Computed values

InMg2N in P63/mmc
functional: r²SCAN+D3(BJ)
cell volume per atom: 16.6 Å^3/atom